Computed values

r2SCAN meta-GGA run on substitutional C on the O site near the amorphous Al₂O₃/bixbyite In₂O₃(001) interface, in bixbyite In₂O₃, 6.2 Å from interface 1 (remark: one site in one model; a metastable level in HSE06; a nearby site is lower; a lower state of another sort isn't counted; includes a wider rearrangement of the stack; an unsure charge correction; the same calculation in HSE06 missed its lab check) finished: +4/+3 transition level above the VBM of bixbyite In₂O₃ = 1.67 eV